Task: estimate the r²SCAN+rVV10 result for a polar Pca2_1 Hf$_{0.5}$Zr$_{0.5}$O$_{2}$(001) slab between the (110) faces of two molybdenum electrodes shorted together (8 cation planes thick, ordered alloy, bcc Mo strained to fit the film, abrupt single-domain model, polarization counted from cubic fluorite, with Mo in place of all the outermost cations and 1 O added for each outermost cation at its top interface, polarized away from the top interface, at the interface that the polarization points away from) (remark: not checked against measurements; the film became distorted at an interface; the film reconstructed here).
Answer: area-normalised count of contacts from film oxygen to electrode molybdenum 32.8 per nm², length of the shortest contact between oxygen in the film and molybdenum in the electrode 2.03 Å, average length of interfacial contacts between O atoms of the film and Mo atoms of the electrode 2.15 Å, interfacial density of contacts between film Mo and electrode Mo atoms 24.0 per nm², nearest film molybdenum to electrode molybdenum distance 2.69 Å and average length of contacts between film Mo and electrode Mo atoms 3.25 Å